compound	space group	functional	D_calc [g/cc]	decomposition energy ΔEd (compound minus competing phases) [meV atom⁻¹]	atomisation energy per atom [eV/atom]	density of states at the Fermi energy [per eV per atom]
Ni2CsS2	I4/mmm	DFT-r2SCAN	5.04	79	3.91	0.72